bare α-Al2O3(0001), reaction Al* + CH3COOH(g) → Al(CH3COO)* + H* (on O) at a top Al atom (originally bonded to 3 O), 1.37 nm² cell
functional: r2SCAN+rVV10
remark: not checked against measurements
ΔE<sub>uptake</sub> of the ligand: -2.41 eV

amorphous HfO<sub>2</sub> with 6.7×10¹⁴ F atoms/cm², reaction Hf* + F* + H(Me2amd)(g) → Hf(Me2amd)* + HF(g) (Me2amd = N,N'-dimethylacetamidinate) at a top Hf atom (originally bonded to 5 F and 1 O), cell area 1.19 nm²
functional: RPBE//r2SCAN+rVV10
remark: not checked against measurements; one patch of a glass that a learned potential made; the surface is metastable, as it has a lower form
ΔE<sub>uptake</sub> of the ligand: 0.83 eV